intermetallic MgNbCuNi in F-43m (in the unit cell of MgNbIrNi) was studied in DFT (r2SCAN), where its mean nearest-neighbour (NN) spacing equals 2.680 Å and its ⟨d⟩ from the Cu site to its 8 NNs equals 2.680 Å.

Within SevenNet-l3i5 (machine-learned potential), intermetallic Sc3CoCu2 in P2/m is found to have an average volume per atom of 16.6 Å³ per atom.

LaRh3Al2 in P6/mmm was studied in PET-OMat-S (machine-learned potential), where its lowest q = 0 optical phonon frequency ν_opt (minus sign if imaginary) equals 24.73 cm⁻¹.

RuCu4 in R-3m was studied in MACE-MPA-0 (machine-learned potential) (remark: without LO-TO splitting), where its top zone-centre optical mode equals 232 cm⁻¹.

Within DFT (LDA), SnGe2C2 in Imm2 is found to have an electronic density of states near the Fermi level (within about 0.2 eV) of 0.218 states/eV per atom.

Within mBEEF, ScLaCN2O2 in P3m1 is found to have a calculated minimum direct energy gap of 3.848 eV.

Within DFT (PBEsol), Zn3MoO6 (zinc molybdenum oxide) in R3 ((0001) plane strained biaxially by +2%) is found to have an average volume per atom of 11.5 Å³ per atom.

Within MS-B86bl, intermetallic YZrInAl in P4mm is found to have an average volume per atom of 22.9 Å³ per atom.